- LaCuS2 (P21/c), interstitial H, in the growth that favours it most: r²SCAN with HSE06 band edges (remark: further charges may be stable) formation energy with Fermi level in mid gap 1.68 eV